Sn2Pb3Se2Te3 (space group R3m) by HSE → theoretical VBM–CBM gap 0.62 eV
Sn2TiSe6 (space group #12) by LDA (VWN) → theoretical VBM–CBM gap 0.00 eV